{"compound": "yttrium-doped tetragonal HfO2 (space group P42/nmc) with Y on 12.5% of its cation sites and compensating vacancies on 3.12% of its O sites", "system": "clamped to the polar phase's (001) plane at -2% biaxial strain, in its own lowest orientation, one quasi-random Hf28Y4O62 cell", "method": "HSE06 on r²SCAN+rVV10 geometries", "remark": "not checked against measurements; the tetragonal cell is distorted, and is tetragonal only on average", "E_HOMO − E_HOMO(polar Pca2_1 film), anion-aligned [eV]": 0.02, "conduction-band-minimum shift from the polar Pca21 film's value, anion-aligned [eV]": 0.48}
{"compound": "polar orthorhombic Hf0.5Zr0.5O2 (space group 29) with cation-site Sr at 3.12% and compensating O vacancies on 1.56% of the O sublattice", "system": "clamped to the polar phase's (001) plane at +1% biaxial strain, in its own lowest orientation, one quasi-random Zr16Hf15SrO63 cell", "method": "HSE06 on r²SCAN+rVV10 geometries", "remark": "not checked against measurements", "E_HOMO − E_HOMO(polar Pca2_1 film), anion-aligned [eV]": -0.01, "conduction-band-minimum shift from the polar Pca21 film's value, anion-aligned [eV]": 0.05}
{"compound": "magnesium-doped tetragonal Hf0.5Zr0.5O2 (space group P42/nmc) with Mg on 6.25% of its cation sites and compensating vacancies on 3.12% of its O sites", "system": "clamped to the polar phase's (001) plane at +2% biaxial strain, in its own lowest orientation, one quasi-random Hf15Zr15Mg2O62 cell", "method": "HSE06 on r²SCAN+rVV10 geometries", "remark": "not checked against measurements; the tetragonal cell is distorted, and is tetragonal only on average", "E_HOMO − E_HOMO(polar Pca2_1 film), anion-aligned [eV]": -0.09, "conduction-band-minimum shift from the polar Pca21 film's value, anion-aligned [eV]": 0.34}
{"compound": "Be-doped monoclinic ZrO2 (P21/c) with Be on 3.12% of cation sites and charge-compensating vacancies on 1.56% of O sites", "system": "clamped to the polar phase's (001) plane at -2% biaxial strain, in its own lowest orientation, one quasi-random Zr31BeO63 cell", "method": "HSE06 on r²SCAN+rVV10 geometries", "remark": "not checked against measurements", "E_HOMO − E_HOMO(polar Pca2_1 film), anion-aligned [eV]": -0.03, "conduction-band-minimum shift from the polar Pca21 film's value, anion-aligned [eV]": -0.03}
{"compound": "Ba-doped monoclinic ZrO2 (P21/c) with Ba on 6.25% of cation sites and charge-compensating vacancies on 3.12% of O sites", "system": "clamped to the polar phase's (111) plane at +2% biaxial strain, in its own lowest orientation, one quasi-random Zr30Ba2O62 cell", "method": "HSE06 on r²SCAN+rVV10 geometries", "remark": "not checked against measurements; the polar phase is strongly distorted", "E_HOMO − E_HOMO(polar Pca2_1 film), anion-aligned [eV]": -0.22, "conduction-band-minimum shift from the polar Pca21 film's value, anion-aligned [eV]": -0.10}
{"compound": "polar orthorhombic HfO2 (space group 29) with cation-site Y at 6.25% and compensating O vacancies on 1.56% of the O sublattice", "system": "clamped to the polar phase's (111) plane at -1% biaxial strain, in its own lowest orientation, one quasi-random Hf30Y2O63 cell", "method": "HSE06 on r²SCAN+rVV10 geometries", "remark": "not checked against measurements", "E_HOMO − E_HOMO(polar Pca2_1 film), anion-aligned [eV]": 0.00, "conduction-band-minimum shift from the polar Pca21 film's value, anion-aligned [eV]": 0.00}
{"compound": "tetragonal (P42/nmc) HfO2 doped with 6.25 at.% Ti (cation basis)", "system": "clamped to the polar phase's (001) plane at 0% biaxial strain, in its own lowest orientation, one quasi-random Hf30Ti2O64 cell", "method": "HSE06 on r²SCAN+rVV10 geometries", "remark": "not checked against measurements; the tetragonal cell is distorted, and is tetragonal only on average", "E_HOMO − E_HOMO(polar Pca2_1 film), anion-aligned [eV]": -0.13, "conduction-band-minimum shift from the polar Pca21 film's value, anion-aligned [eV]": 0.26}
{"compound": "beryllium-doped tetragonal HfO2 (space group P42/nmc) with Be on 3.12% of its cation sites and compensating vacancies on 1.56% of its O sites", "system": "clamped to the polar phase's (111) plane at -2% biaxial strain, in its own lowest orientation, one quasi-random Hf31BeO63 cell", "method": "HSE06 on r²SCAN+rVV10 geometries", "remark": "not checked against measurements; the tetragonal cell is distorted, and is tetragonal only on average", "E_HOMO − E_HOMO(polar Pca2_1 film), anion-aligned [eV]": -0.11, "conduction-band-minimum shift from the polar Pca21 film's value, anion-aligned [eV]": 0.51}
{"compound": "Er:HfO2 in the non-polar Pbcn phase, with Er on 6.25% of cation sites and compensating V_O on 1.56% of O sites", "system": "clamped to the polar phase's (001) plane at -2% biaxial strain, in its own lowest orientation, one quasi-random Hf30Er2O63 cell", "method": "HSE06 on r²SCAN+rVV10 geometries", "remark": "not checked against measurements; 4f levels left out", "E_HOMO − E_HOMO(polar Pca2_1 film), anion-aligned [eV]": -0.34, "conduction-band-minimum shift from the polar Pca21 film's value, anion-aligned [eV]": -0.26}